r²SCAN predicts that Gd5Si3 on Ge(111) has an interface energy per unit area of -0.653 J/m².
r²SCAN+rVV10 gives IrP3(110) (Im-3)/Ge(110) (Fd-3m), coincidence cell 2 a W_sep of 2.23 J/m², a minimum atom–atom distance between film and substrate of 2.34 Å and an interface dipole of -0.134 eV.
r²SCAN+rVV10 with HSE06 band edges gives CdTe(110) (F-43m) on a GaSe(0001) (P6_3/mmc) substrate a band offset VBM(CdTe) − VBM(GaSe) of 0.0353 eV and a band offset CBM(CdTe) − CBM(GaSe) of -0.467 eV.
r²SCAN+rVV10 with HSE06 band edges predicts that P4/nmm AgLaOS(001) on Pbcn AlTaO4(010) has a band offset VBM(AgLaOS) − VBM(AlTaO4) of 1.87 eV and a band offset CBM(AgLaOS) − CBM(AlTaO4) of -0.724 eV.
r²SCAN+rVV10 with HSE06 band edges gives a vertical CaFI/PtO2 heterostructure of monolayers (remark: this method failed a lab check: barrier for holes) a band offset VBM(PtO2) − VBM(CaFI) of -1.15 eV.
r²SCAN+rVV10 predicts that TiAl3(101) (I4/mmm)/CuGaTe2(110) (I-42d) has a minimum atom–atom distance between film and substrate of 2.38 Å and an interface dipole of 0.133 eV.
r²SCAN+rVV10 predicts that Pt(110) (Fm-3m)/Ag3AsS3(11-20) (R3c) (remark: this method failed a lab check: work of separation) has a W_sep of 2.13 J/m².
r²SCAN+rVV10 with HSE06 band edges predicts that ML InSe in contact with RhTe2 (remark: this method failed a lab check: a barrier's change between two contacts, against spectra) has an n-type Schottky barrier of 0.839 eV and a p-type Schottky barrier of 1.57 eV.
r²SCAN gives orthorhombic Er6Pd2Al (Immm, #71) a bulk modulus of 66 GPa.
HSE06 predicts that monoclinic Mg3Ga2Se6 (C2, #5) has a calculated lowest direct bandgap of 2.53 eV and a calculated fundamental gap including spin–orbit effects of 2.46 eV.
r²SCAN+rVV10 with HSE06 band edges gives Cu2ZnSiS4(010) (Pmn2_1) on a CaPtO3(010) (Cmcm) substrate a band offset VBM(Cu2ZnSiS4) − VBM(CaPtO3) of -1.58 eV and a band offset CBM(Cu2ZnSiS4) − CBM(CaPtO3) of -1.99 eV.
r²SCAN+rVV10 predicts that In(110) (I4/mmm)/Ti5Si3(10-10) (P6_3/mcm) has a W_sep of 2.67 J/m², a minimum atom–atom distance between film and substrate of 2.69 Å and a contact potential of 0.474 eV.
r²SCAN+rVV10 with HSE06 band edges gives Ni(111)/anatase-structured TiO2(101) an n-type Schottky barrier of 0.203 eV. In the lab, Ni on TiO2 (rutile) shows a Schottky barrier for electrons of 1.1 eV (film, 298 K, effective barrier, thermally grown oxide on Ti, current-voltage).
r²SCAN+rVV10 gives PtCoO2(0001) (R-3m)/Ca4As2O(001) (I4/mmm) a minimum atom–atom distance between film and substrate of 2.46 Å and an interface dipole of 3.06 eV.
a dielectric-dependent hybrid+SOC predicts that a β-(AlxGa1−x)2O3 (x = 0.375)/β-(AlxGa1−x)2O3 (x = 0.125) heterostructure on a (001) β-Al0.75Ga1.25O3 substrate (remark: this method failed a lab check: barrier for holes) has a band offset VBM(β-Al0.75Ga1.25O3) − VBM(β-Al0.25Ga1.75O3) of -0.0584 eV.
r²SCAN+rVV10 predicts that SrY2O4(001) (Pnma)/BaTiO3(110) (P4mm) has a W_sep of 1.84 J/m², a minimum atom–atom distance between film and substrate of 1.95 Å and an interface dipole of -0.526 eV.